First-principles data

NbSnS$_3$Se (P3m1) was studied in r2SCAN+D3(BJ), where its density of states within about 0.4 eV of the Fermi level equals 0.333 states/eV per atom.

Within r2SCAN+SOC, a tin atom occupying a titanium lattice site (site 2 of 2) in Zr$_2$Ti$_4$NbN$_7$ (R-3m) (25% Sn substitution) is found to have a density of states within about 0.4 eV of the Fermi level of 0.293 states/eV per atom.